Computed values

Formula & Space group & Functional & Result \\
\hline
α-Mg$_2$C$_3$ & - & GGA-PBEsol & Hill-averaged shear modulus G$_H$ 45.19 GPa; VRH Young's modulus 116.9 GPa; Voigt-Reuss-Hill Poisson ratio ν$_{VRH}$ 0.294; polycrystalline longitudinal sound velocity 8.287 km/s; polycrystalline shear wave velocity 4.479 km/s \\
C2H6Mg & P21/c & r2SCAN+D3(BJ)-ATM+SOC & heat of formation -0.11 eV atom⁻¹ \\
ScCo$_2$TaO$_6$ & R3 & MGGAC & maximum local spin moment 2.514 μB \\
HfGeO$_4$ & I$\bar{4}$m2 & HSE & ρ 7.136 g/cm³; mean nearest-neighbor separation 1.919 angstrom; lattice constant a 3.815 angstrom; unit-cell edge length c 10.07 angstrom; average of the 6 shortest interatomic distances from the Hf site 2.061 angstrom \\